Calculated properties

the reaction Mo(NH3)Cl* → Mo(NH2)Cl* + H* on Mo/N-terminated β-Mo2N(001) by harmonic transition-state theory on r²SCAN+rVV10//rev-vdW-DF2 (remark: the same calculation in rev-vdW-DF2 missed its lab check on barriers) -> log10 of the forward rate constant in s⁻¹ (200 °C) 4.8, log10 of the forward rate constant in s⁻¹ (300 °C) 5.9, log10 of the forward rate constant in s⁻¹ (400 °C) 6.8
loss of one O atom from adsorbed COOH to the Mo(321) surface, leaving COH* and O* by harmonic transition-state theory on RPBE//rev-vdW-DF2 -> log10 of the forward rate constant in s⁻¹ (200 °C) 3.1, log10 of the forward rate constant in s⁻¹ (300 °C) 4.8, log10 of the forward rate constant in s⁻¹ (400 °C) 5.9, log10 of the backward rate constant in s⁻¹ (300 °C, per site at unit coverages) -3.9
the reaction CHCHCH* → C2H2* + CH* on Ni/Si-terminated NiSi(111) precovered with 13.0 Si per nm², 1.16 nm² cell by harmonic transition-state theory on r²SCAN+rVV10//rev-vdW-DF2 (remark: the same calculation in rev-vdW-DF2 missed its lab check on clean surfaces' barriers) -> log10 of the forward rate constant in s⁻¹ (200 °C) -5.5, log10 of the forward rate constant in s⁻¹ (300 °C) -2.2, log10 of the forward rate constant in s⁻¹ (400 °C) 0.1, log10 of the backward rate constant in s⁻¹ (300 °C, per site at unit coverages) -1.2
reaction Ru(dmbd)(CO)3* + O* → Ru(CH3C(CH2)C(CH2)CH2)(CO)3* + OH* on Ru(10-15), dmbd: 2,3-dimethylbutadiene by harmonic transition-state theory on RPBE//rev-vdW-DF2 (remark: the barrier may be too low, as DFT didn't follow the whole path; a much lower path may exist) -> log10 of the forward rate constant in s⁻¹ (200 °C, per site at unit coverages) -14.3, log10 of the forward rate constant in s⁻¹ (300 °C, per site at unit coverages) -9.5, log10 of the forward rate constant in s⁻¹ (400 °C, per site at unit coverages) -6.2, log10 of the backward rate constant in s⁻¹ (300 °C, per site at unit coverages) -11.1
cleavage of the acetylacetonate ligand from adsorbed Al(C2H5)2(acac) on Al/Rh-terminated RhAl(110) (both fragments remaining adsorbed), acac: acetylacetonate by harmonic transition-state theory on optB88-vdW//rev-vdW-DF2 (remark: the same calculation in rev-vdW-DF2 missed its lab check on barriers; only an estimate, as no saddle converged) -> log10 of the forward rate constant in s⁻¹ (200 °C) 2.2, log10 of the forward rate constant in s⁻¹ (300 °C) 4.3, log10 of the forward rate constant in s⁻¹ (400 °C) 5.9, log10 of the backward rate constant in s⁻¹ (300 °C, per site at unit coverages) 10.6, log10 of the reaction probability per collision from the gas (300 °C) -2.0
the reaction Ti(N(CH3)2)2(NH2)* → Ti(N(CH3)2)2(NH)* + H* on N/Ti-terminated TiN(100) by harmonic transition-state theory on RPBE//rev-vdW-DF2 -> log10 of the forward rate constant in s⁻¹ (200 °C) 6.5, log10 of the forward rate constant in s⁻¹ (300 °C) 7.6, log10 of the forward rate constant in s⁻¹ (400 °C) 8.4, log10 of the backward rate constant in s⁻¹ (300 °C, per site at unit coverages) 8.0
CHCHCHCHCHC_ad → CHCHCCHCHC_ad + H_ad on TiSi2(021) (C49 phase, Si termination, axes b > c > a) by harmonic transition-state theory on RPBE//rev-vdW-DF2 (remark: the barrier may be far too high, as the path may not begin at the reactant's lowest pose) -> log10 of the forward rate constant in s⁻¹ (200 °C) 6.1, log10 of the forward rate constant in s⁻¹ (300 °C) 7.4, log10 of the forward rate constant in s⁻¹ (400 °C) 8.3
the reaction Rh(CH2CHCH2)(CO)* → Rh(CO)* + CH2CHCH2* on Rh(211) by harmonic transition-state theory on rev-vdW-DF2 (remark: this method missed its lab check on barriers; no saddle, and the path may rise further) -> log10 of the forward rate constant in s⁻¹ (200 °C) 11.9, log10 of the forward rate constant in s⁻¹ (300 °C) 12.0, log10 of the forward rate constant in s⁻¹ (400 °C) 12.1, log10 of the backward rate constant in s⁻¹ (300 °C, per site at unit coverages) 10.6
Ta(NH2)Cl* → TaCl* + NH2* on the N-terminated ε-TaN(10-11) surface by harmonic transition-state theory on rev-vdW-DF2 (remark: this method missed its lab check on barriers) -> log10 of the forward rate constant in s⁻¹ (200 °C) 5.7, log10 of the forward rate constant in s⁻¹ (300 °C) 7.0, log10 of the forward rate constant in s⁻¹ (400 °C) 7.9, log10 of the backward rate constant in s⁻¹ (300 °C, per site at unit coverages) 6.4
reaction Al(CH3)2Cl* + CoCl2* → Al(CH3)2Cl2* + CoCl* on the Al/Co-terminated CoAl(110) surface by harmonic transition-state theory on optB88-vdW//rev-vdW-DF2 (remark: the same calculation in rev-vdW-DF2 missed its lab check on barriers; close to its periodic image, so may depend on the cell's size; only an estimate, as no saddle converged) -> log10 of the forward rate constant in s⁻¹ (200 °C, per site at unit coverages) 10.0, log10 of the forward rate constant in s⁻¹ (300 °C, per site at unit coverages) 10.4, log10 of the forward rate constant in s⁻¹ (400 °C, per site at unit coverages) 10.7
the reaction BF2* → BF* + F* on Ir(211) by harmonic transition-state theory on r²SCAN+rVV10//rev-vdW-DF2 (remark: the same calculation in rev-vdW-DF2 missed its lab check on barriers) -> log10 of the forward rate constant in s⁻¹ (200 °C) 4.2, log10 of the forward rate constant in s⁻¹ (300 °C) 5.5, log10 of the forward rate constant in s⁻¹ (400 °C) 6.5, log10 of the backward rate constant in s⁻¹ (300 °C, per site at unit coverages) 4.6
reaction Al(N(CH3)2)2(CH3)* → Al(N(CH3)2)2* + CH3* on Al-terminated Al3Ta(110) by harmonic transition-state theory on RPBE//rev-vdW-DF2 -> log10 of the forward rate constant in s⁻¹ (200 °C) 2.9, log10 of the forward rate constant in s⁻¹ (300 °C) 4.8, log10 of the forward rate constant in s⁻¹ (400 °C) 6.1, log10 of the backward rate constant in s⁻¹ (300 °C, per site at unit coverages) 6.2, log10 of the reaction probability per collision from the gas (300 °C) -4.9
SiH3N(CH3)2* → N(CH3)2* + SiH3* on the Si-terminated (10-11) surface of hexagonal MoSi2 by harmonic transition-state theory on RPBE//rev-vdW-DF2 (remark: the reactant is unbound in this method, so this means little) -> log10 of the forward rate constant in s⁻¹ (200 °C) 6.3, log10 of the forward rate constant in s⁻¹ (300 °C) 7.3, log10 of the forward rate constant in s⁻¹ (400 °C) 8.0
the reaction cyclo[CH(SiI)CHCHCHCH]* → (Cp)* + SiI* on Si-terminated IrSi(011) (axes b < a < c) by harmonic transition-state theory on optB88-vdW//rev-vdW-DF2 (remark: the same calculation in rev-vdW-DF2 missed its lab check on barriers; no saddle, as the path falls straight to the products; further bonds break past the saddle) -> log10 of the forward rate constant in s⁻¹ (200 °C) 9.4, log10 of the forward rate constant in s⁻¹ (300 °C) 10.1, log10 of the forward rate constant in s⁻¹ (400 °C) 10.7
reaction AlH(N(CH3)2)* → Al(N(CH3)2)* + H* on Al-terminated γ-TiAl(110) by harmonic transition-state theory on rev-vdW-DF2 (remark: this method missed its lab check on barriers; no saddle, as the path falls straight to the products) -> log10 of the forward rate constant in s⁻¹ (200 °C) 9.2, log10 of the forward rate constant in s⁻¹ (300 °C) 9.7, log10 of the forward rate constant in s⁻¹ (400 °C) 10.1, log10 of the backward rate constant in s⁻¹ (300 °C, per site at unit coverages) 9.4
reaction HiPr-amd* → iPr-amd* + H* on Co(0001), HiPr-amd: N,N'-diisopropylacetamidine, iPr-amd: N,N'-diisopropylacetamidinate by harmonic transition-state theory on rev-vdW-DF2 (remark: this method missed its lab check on barriers) -> log10 of the forward rate constant in s⁻¹ (200 °C) 7.4, log10 of the forward rate constant in s⁻¹ (300 °C) 8.5, log10 of the forward rate constant in s⁻¹ (400 °C) 9.3, log10 of the backward rate constant in s⁻¹ (300 °C, per site at unit coverages) 3.5, log10 of the reaction probability per collision from the gas (300 °C) -0.1
reaction Al(CH3)* + H* → Al* + CH4* on Al/Sc-terminated Al3Sc(111) by harmonic transition-state theory on r²SCAN+rVV10//rev-vdW-DF2 (remark: the same calculation in rev-vdW-DF2 missed its lab check on barriers) -> log10 of the forward rate constant in s⁻¹ (200 °C, per site at unit coverages) -9.2, log10 of the forward rate constant in s⁻¹ (300 °C, per site at unit coverages) -5.3, log10 of the forward rate constant in s⁻¹ (400 °C, per site at unit coverages) -2.5, log10 of the backward rate constant in s⁻¹ (300 °C, per site at unit coverages) -2.8
the reaction Al(N(CH3)2)I2* → AlI2* + N(CH3)2* on Al-terminated Al3Ti(110) by harmonic transition-state theory on optB88-vdW//rev-vdW-DF2 (remark: the same calculation in rev-vdW-DF2 missed its lab check on barriers) -> log10 of the forward rate constant in s⁻¹ (200 °C) 4.7, log10 of the forward rate constant in s⁻¹ (300 °C) 6.3, log10 of the forward rate constant in s⁻¹ (400 °C) 7.4, log10 of the backward rate constant in s⁻¹ (300 °C, per site at unit coverages) 7.8, log10 of the reaction probability per collision from the gas (300 °C) 0.0
reaction TiCl* + H* → Ti* + HCl* on Si-terminated TiSi(210) (axes b < c < a) by harmonic transition-state theory on rev-vdW-DF2 (remark: this method missed its lab check on barriers; no saddle was found on the path) -> log10 of the forward rate constant in s⁻¹ (200 °C, per site at unit coverages) -11.6, log10 of the forward rate constant in s⁻¹ (300 °C, per site at unit coverages) -6.9, log10 of the forward rate constant in s⁻¹ (400 °C, per site at unit coverages) -3.6, log10 of the backward rate constant in s⁻¹ (300 °C, per site at unit coverages) 12.2
H atom transfer from adsorbed CH3C(CH2)CH3 to the Al-terminated RuAl(100) surface, leaving CH3C(CH2)CH2* by harmonic transition-state theory on optB88-vdW//rev-vdW-DF2 (remark: the same calculation in rev-vdW-DF2 missed its lab check on barriers) -> log10 of the forward rate constant in s⁻¹ (200 °C) 2.5, log10 of the forward rate constant in s⁻¹ (300 °C) 4.3, log10 of the forward rate constant in s⁻¹ (400 °C) 5.6, log10 of the backward rate constant in s⁻¹ (300 °C, per site at unit coverages) 1.4, log10 of the reaction probability per collision from the gas (300 °C) -5.0
F atom transfer from adsorbed SiHF2 to the Si-terminated CoSi2(111) surface, leaving SiHF* by harmonic transition-state theory on RPBE//rev-vdW-DF2 -> log10 of the forward rate constant in s⁻¹ (200 °C) 7.2, log10 of the forward rate constant in s⁻¹ (300 °C) 8.1, log10 of the forward rate constant in s⁻¹ (400 °C) 8.8, log10 of the backward rate constant in s⁻¹ (300 °C, per site at unit coverages) 10.0
the reaction AlHCl2* → AlHCl* + Cl* on Cu(111) by harmonic transition-state theory on RPBE//rev-vdW-DF2 -> log10 of the forward rate constant in s⁻¹ (200 °C) 7.7, log10 of the forward rate constant in s⁻¹ (300 °C) 8.6, log10 of the forward rate constant in s⁻¹ (400 °C) 9.1, log10 of the backward rate constant in s⁻¹ (300 °C, per site at unit coverages) 11.8, log10 of the reaction probability per collision from the gas (300 °C) -2.8